Simulation summary

## Ba5Au6 intermetallic in Cmmm
DFT-r2SCAN results
real part of the dielectric function at 633 nm: -3.4
imaginary relative permittivity (2nk) at 633 nm: 8.3

## chromium cobalt boride Cr2CoB2 in Cmmm
DFT-r2SCAN results
real part of the dielectric function at 633 nm: 6.7
imaginary relative permittivity (2nk) at 633 nm: 24

## ScZr2Ir3 in P-3m1
DFT-r2SCAN results
real part of the dielectric function at 633 nm: -2.1
imaginary relative permittivity (2nk) at 633 nm: 8.7

## erbium palladium silicide ErPdSi in Pmmn
DFT-r2SCAN results
real part of the dielectric function at 633 nm: 3.6
imaginary relative permittivity (2nk) at 633 nm: 16

## CaPtAu2 intermetallic in P4/mmm
DFT-r2SCAN results
real part of the dielectric function at 633 nm: -12
imaginary relative permittivity (2nk) at 633 nm: 17

## titanium copper carbide Ti6CuC4 in Cmcm
DFT-r2SCAN results
real part of the dielectric function at 633 nm: 5.7
imaginary relative permittivity (2nk) at 633 nm: 15

## MgZr4C2Bi in P-6m2
DFT-r2SCAN results
real part of the dielectric function at 633 nm: -2.4
imaginary relative permittivity (2nk) at 633 nm: 15

## Zr6PtZn intermetallic in I4/mmm
DFT-r2SCAN results
real part of the dielectric function at 633 nm: -10
imaginary relative permittivity (2nk) at 633 nm: 25

## palladium platinum phosphide Pd4Pt3P2 in P-1
DFT-r2SCAN results
real part of the dielectric function at 633 nm: -2.6
imaginary relative permittivity (2nk) at 633 nm: 19

## Nb14MoIn intermetallic in P4/mmm
DFT-r2SCAN results
real part of the dielectric function at 633 nm: -11
imaginary relative permittivity (2nk) at 633 nm: 25

## SrPtZn2Sn intermetallic in Imm2
DFT-r2SCAN results
real part of the dielectric function at 633 nm: -14
imaginary relative permittivity (2nk) at 633 nm: 20

## strontium iridium gold carbide Sr2IrAuC in P4/mmm
DFT-r2SCAN results
real part of the dielectric function at 633 nm: 0.63
imaginary relative permittivity (2nk) at 633 nm: 15

## Y5Ga3 intermetallic in P4/ncc
DFT-r2SCAN results
real part of the dielectric function at 633 nm: -6.7
imaginary relative permittivity (2nk) at 633 nm: 12

## Mg8NiZn2 in C2/m
DFT-r2SCAN results
real part of the dielectric function at 633 nm: -25
imaginary relative permittivity (2nk) at 633 nm: 24

## Ba2AuGeSi2 in Fmmm
DFT-r2SCAN results
real part of the dielectric function at 633 nm: 6.6
imaginary relative permittivity (2nk) at 633 nm: 15

## MgZrAu4 intermetallic in C2/m
DFT-r2SCAN results
real part of the dielectric function at 633 nm: 6.0
imaginary relative permittivity (2nk) at 633 nm: 18

## Sc4InSiN2 in P-6m2
DFT-r2SCAN results
real part of the dielectric function at 633 nm: -1.4
imaginary relative permittivity (2nk) at 633 nm: 12

## hafnium titanium nitride Hf2Ti2N3 in C2/m
DFT-r2SCAN results
real part of the dielectric function at 633 nm: 3.7
imaginary relative permittivity (2nk) at 633 nm: 16

## NpNi2Si2 in I4/mmm
DFT-r2SCAN results
real part of the dielectric function at 633 nm: 1.9
imaginary relative permittivity (2nk) at 633 nm: 14

## Ba2AgZn3 in Cm
DFT-r2SCAN results
real part of the dielectric function at 633 nm: -2.7
imaginary relative permittivity (2nk) at 633 nm: 18

## Hf6TaIn5 intermetallic in Cmmm
DFT-r2SCAN results
real part of the dielectric function at 633 nm: 3.9
imaginary relative permittivity (2nk) at 633 nm: 21

## Rh3ZnGa2 intermetallic in P-3m1
DFT-r2SCAN results
real part of the dielectric function at 633 nm: 3.1
imaginary relative permittivity (2nk) at 633 nm: 17

## YMgCo2Ge2 in P-3m1
DFT-r2SCAN results
real part of the dielectric function at 633 nm: -1.3
imaginary relative permittivity (2nk) at 633 nm: 12

## HoCd2 intermetallic in P6/mmm
DFT-r2SCAN results
real part of the dielectric function at 633 nm: -7.7
imaginary relative permittivity (2nk) at 633 nm: 12